## single I-for-Rh substitution in the uppermost atomic plane of Rh(111), optimized geometry has I off its nominal site
BEEF-vdW on rescaled rev-vdW-DF2 geometries results
remark: the same calculation in rev-vdW-DF2 missed its lab check on pure metals
incorporation energy of I in place of Rh (I supplied by gaseous HI minus ½ H₂, displaced atom going to crystalline Rh): -0.86 eV
E_segr from a like site at 4.3 Å depth to this site (negative if exothermic): -3.12 eV

## bare Ru(0001) surface, reaction CF3C2H4SH → C3H4F3S* + H* (by S-H scission), 1.01 nm² slab cell, gas phase at 10 Pa
transition-state theory on optB88-vdW//r2SCAN+rVV10 results
remark: r2SCAN+rVV10 missed its lab check on sticking probabilities; an upper limit; no saddle was found
decadic logarithm of the reaction probability per incident molecule at 250 °C: 0.0

## TiN(100) (clean surface), reaction Ru(C6H6)(chd) → Ru(chd)* + C6H6* (Ru(C6H6)(chd) = (benzene)(1,3-cyclohexadiene)ruthenium) at a full inhibitor layer of bis(dimethylamino)dimethylsilane (bound by SiMe2(NMe2)2 → SiC4H12N* + C2H6N*; 1.1 per nm²), 1.78 nm² supercell
r2SCAN+rVV10 results
remark: an unconfirmed saddle
QTAIM charge of the reacting Ti atom at the transition state: 1.81 e
QTAIM charge of the reacting N atom at the transition state: -1.79 e
QTAIM charge of the reacting Ru atom at the transition state: 0.41 e

## a-InGaZnO₄, Ga atom (bonded to 5 O; 3.93 Å from the defect) at an O vacancy holding one H (charge +1; as H on metal; the missing O was bonded to 2 In and 2 Zn; nearest metals In at 2.0 Å, Zn at 2.2 Å, Zn at 2.2 Å, In at 2.6 Å and Zn at 3.2 Å)
DFT-r2SCAN results
remark: not checked against measurements; a learned potential made the glass; without the cell's charged background, about 0.2 eV higher per unit of positive charge; with the core hole its sign may differ
initial-state chemical shift of the Ga 1s binding energy from its mean in the defect-free film: 0.04 eV
initial-state Ga 1s core-level binding energy shift relative to the same atom in the defect-free structure: 0.13 eV